compound & space group & case & theory & remark & result & experiment \\
\hline
Zr₃MoN₂ & No. 44 & - & MACE-MPA-0 (machine-learned potential) & - & G_VRH 71.58 GPa; E_Hill 188.6 GPa; Voigt-Reuss-Hill Poisson ratio ν_VRH 0.318; vL (polycrystal) 6.095 km s⁻¹; polycrystalline shear wave velocity 3.151 km s⁻¹; Debye temperature from elastic constants 423.4 K & - \\
ZnMn₅Ir₂ & No. 38 & - & MACE-MPA-0 (machine-learned potential) & - & G_VRH 69.65 GPa; E_Hill 167.7 GPa; Voigt-Reuss-Hill Poisson ratio ν_VRH 0.204; vL (polycrystal) 4.006 km s⁻¹; polycrystalline shear wave velocity 2.444 km s⁻¹; Debye temperature from elastic constants 342.6 K & - \\
Ti₃WGe₈ & No. 38 & - & SevenNet-0 (machine-learned potential) & doubtful: it relaxed to a cell whose proportions differ from the given one's by over 8% & G_VRH 22.35 GPa; E_Hill 63.17 GPa; Voigt-Reuss-Hill Poisson ratio ν_VRH 0.413; vL (polycrystal) 4.425 km s⁻¹; polycrystalline shear wave velocity 1.702 km s⁻¹; Debye temperature from elastic constants 226.7 K & - \\
ordered Hf₀.₅Zr₀.₅GeO₄ & No. 47 & - & MACE-MPA-0 (machine-learned potential) & - & G_VRH 93.31 GPa; E_Hill 240.4 GPa & - \\
Ag₃Pd₃AuSb & No. 47 & - & PET-OMAD-S (machine-learned potential) & - & G_VRH 41.49 GPa; E_Hill 113.5 GPa & - \\
ordered Cd₀.₅Zn₀.₅Te & No. 26 & - & DFT (PBE) & - & G_VRH 16.73 GPa; E_Hill 43.92 GPa; Voigt-Reuss-Hill Poisson ratio ν_VRH 0.313; vL (polycrystal) 3.346 km s⁻¹; polycrystalline shear wave velocity 1.746 km s⁻¹ & - \\
BiSbSeTe₂ & No. 160 & - & PBE+D3(BJ) & - & G_VRH 24.56 GPa; E_Hill 60.90 GPa; elastic tensor component C11 82.84 GPa; elastic tensor component C12 20.02 GPa; elastic tensor component C13 26.37 GPa; elastic tensor component C33 48.28 GPa & - \\
L12-ordered Fe₃Pd & - & - & SevenNet-l3i5 (machine-learned potential) & - & G_VRH 24.81 GPa; E_Hill 70.34 GPa; elastic tensor component C11 151.0 GPa; elastic tensor component C12 138.6 GPa; elastic tensor component C44 56.34 GPa; Voigt-Reuss-Hill Poisson ratio ν_VRH 0.418 & - \\
In₃Al₃P₃Sb₂As & No. 39 & - & PET-MAD-S 1.6 (machine-learned potential) & - & G_VRH 31.66 GPa; E_Hill 80.61 GPa; maximum zone-centre phonon frequency ω_max of the modelled cell 412.7 cm^-1; total energy with respect to the Pmm2-ordered phase -12.88 meV per atom; Voigt-Reuss-Hill Poisson ratio ν_VRH 0.273; empirical-model Hv 4.780 GPa & - \\
As & Im-3m & at 0.5 GPa & MACE-MPA-0 (machine-learned potential) & - & G_VRH 8.78 GPa; E_Hill 25.26 GPa; elastic tensor component C11 81.91 GPa; elastic tensor component C12 61.61 GPa; elastic tensor component C44 7.97 GPa & As (R-3m) at ambient pressure: Young's modulus = 75.8 GPa \\
Zr₄Mo₅Fe₃ & No. 12 & - & EAM (force field) & - & G_VRH 86.57 GPa; E_Hill 227.7 GPa & - \\
SrTi₃O₆ & No. 123 & - & MACE-MPA-0 (machine-learned potential) & - & G_VRH 26.64 GPa; E_Hill 76.13 GPa; elastic tensor component C11 292.8 GPa; elastic tensor component C12 147.8 GPa; elastic tensor component C13 105.5 GPa; elastic tensor component C33 303.7 GPa & - \\
Sn3As4 & P63/m & - & PET-OMat-S (machine-learned potential) & - & G_VRH 8.88 GPa; E_Hill 24.04 GPa; elastic tensor component C11 38.52 GPa; elastic tensor component C12 25.45 GPa; elastic tensor component C13 16.66 GPa; elastic tensor component C33 51.28 GPa & - \\
Mg6PAs3 & R-3m & - & SevenNet-0 (machine-learned potential) & - & G_VRH 29.93 GPa; E_Hill 76.11 GPa; elastic tensor component C11 94.12 GPa; elastic tensor component C12 34.58 GPa; elastic tensor component C13 34.49 GPa; elastic tensor component C33 104.8 GPa & - \\
WS3 & P6/mmm & - & PET-MAD-S 1.6 (machine-learned potential) & - & G_VRH 39.68 GPa; E_Hill 102.9 GPa; elastic tensor component C11 167.4 GPa; elastic tensor component C12 44.65 GPa; elastic tensor component C13 34.65 GPa; elastic tensor component C33 196.7 GPa & - \\
Tl₆Sb₅Bi & No. 115 & with the lattice vectors of In₆Sb₅Bi & PET-OMAD-S (machine-learned potential) & - & G_VRH 15.40 GPa; E_Hill 41.80 GPa; elastic tensor component C11 71.89 GPa; elastic tensor component C12 31.82 GPa; elastic tensor component C13 42.94 GPa; elastic tensor component C33 60.53 GPa & - \\
h-scandium(III) nitride & No. 194 & - & SevenNet-l3i5 (machine-learned potential) & - & G_VRH 53.50 GPa; E_Hill 140.7 GPa; Voigt-Reuss-Hill Poisson ratio ν_VRH 0.315 & - \\
wurtzite Si₀.₅Ge₀.₅ & No. 186 & - & GFN1-xTB (tight binding) & - & G_VRH 37.78 GPa; E_Hill 97.18 GPa; relative energy vs. the R3̄m polymorph 31.42 meV per atom & - \\
Co₃Ag & No. 187 & - & PET-OMat-S (machine-learned potential) & - & G_VRH 55.63 GPa; E_Hill 148.6 GPa; elastic tensor component C11 252.4 GPa; elastic tensor component C12 133.7 GPa; elastic tensor component C13 87.05 GPa; elastic tensor component C33 244.2 GPa & - \\
ordered Sn₀.₅Ge₀.₅ & No. 186 & - & DFT (PBEsol) & - & G_VRH 31.82 GPa; E_Hill 79.56 GPa; elastic tensor component C11 99.76 GPa; elastic tensor component C12 34.81 GPa; elastic tensor component C13 23.00 GPa; elastic tensor component C33 116.5 GPa & - \\
Ca₃MnO₄ & No. 221 & - & MACE-MPA-0 (machine-learned potential) & - & G_VRH 76.68 GPa; E_Hill 187.2 GPa; maximum zone-centre phonon frequency ω_max of the modelled cell 479.4 cm^-1; Voigt-Reuss-Hill Poisson ratio ν_VRH 0.221; vL (polycrystal) 7.628 km s⁻¹; polycrystalline shear wave velocity 4.566 km s⁻¹ & - \\
Zr2Ti2VN5 & R-3m & - & SevenNet-0 (machine-learned potential) & - & G_VRH 95.31 GPa; E_Hill 250.4 GPa; elastic tensor component C11 334.9 GPa; elastic tensor component C12 152.5 GPa; elastic tensor component C13 178.9 GPa; elastic tensor component C33 327.8 GPa & - \\
ordered W₀.₅Mo₀.₅S₁.₇₅Se₀.₂₅ & No. 6 & - & PET-OMAD-S+D3(BJ) (machine-learned potential) & - & G_VRH 51.49 GPa; E_Hill 127.0 GPa; Voigt-Reuss-Hill Poisson ratio ν_VRH 0.233 & - \\
SnGeSi₄ & No. 44 & - & PET-MAD-S 1.6 (machine-learned potential) & - & G_VRH 43.25 GPa; E_Hill 108.7 GPa & - \\
BaSnZr₂O₆ & No. 25 & - & SevenNet-0 (machine-learned potential) & - & G_VRH 55.91 GPa; E_Hill 143.9 GPa; Voigt-Reuss-Hill Poisson ratio ν_VRH 0.287; vL (polycrystal) 5.694 km s⁻¹; polycrystalline shear wave velocity 3.112 km s⁻¹; Debye temperature from elastic constants 415.5 K & - \\
NaLiTa2O6 & R3 & - & MACE-MPA-0 (machine-learned potential) & - & G_VRH 70.68 GPa; E_Hill 172.7 GPa; elastic tensor component C11 200.6 GPa; elastic tensor component C12 41.08 GPa; elastic tensor component C13 60.79 GPa; elastic tensor component C33 206.3 GPa & - \\
BaK₂S₂ & No. 164 & - & r2SCAN meta-GGA & - & G_VRH 13.90 GPa; E_Hill 35.89 GPa; elastic tensor component C11 48.74 GPa; elastic tensor component C12 20.41 GPa; elastic tensor component C13 20.95 GPa & - \\
In₂GaYN₄ & No. 82 & - & SevenNet-l3i5 (machine-learned potential) & - & G_VRH 44.11 GPa; E_Hill 119.5 GPa; elastic tensor component C11 169.6 GPa; elastic tensor component C12 118.3 GPa; elastic tensor component C13 119.7 GPa; elastic tensor component C33 174.6 GPa & - \\
Fe₂MnPd₃Ni₂ & No. 47 & - & MACE-MPA-0 (machine-learned potential) & not the ground state & G_VRH 73.07 GPa; E_Hill 189.5 GPa & - \\
InAlSe3 & R-3c & - & MACE-MPA-0 (machine-learned potential) & - & G_VRH 11.95 GPa; E_Hill 33.29 GPa; elastic tensor component C11 86.64 GPa; elastic tensor component C12 73.31 GPa; elastic tensor component C13 27.38 GPa; elastic tensor component C33 63.41 GPa & - \\
PbSi₃Ge₄ & No. 38 & - & PET-OMat-S+D3(BJ) (machine-learned potential) & - & G_VRH 33.45 GPa; E_Hill 84.05 GPa; Voigt-Reuss-Hill Poisson ratio ν_VRH 0.256; vL (polycrystal) 4.468 km s⁻¹; polycrystalline shear wave velocity 2.558 km s⁻¹; Debye temperature from elastic constants 294.9 K & - \\
B11 ZrAg & No. 129 & - & PET-OMat-S (machine-learned potential) & - & G_VRH 45.06 GPa; E_Hill 117.4 GPa; elastic tensor component C11 132.3 GPa; elastic tensor component C12 83.43 GPa; elastic tensor component C13 81.23 GPa; elastic tensor component C33 134.6 GPa & - \\